{"formula": "Co5 Fe4 Pt1", "sg": "Cmmm", "xc": "LDA", "density of states within about 0.2 eV of the Fermi level [states/eV per atom]": 1.048, "spin polarisation near the Fermi level [%]": -62.80, "largest spin moment on one atom [μB]": 2.612}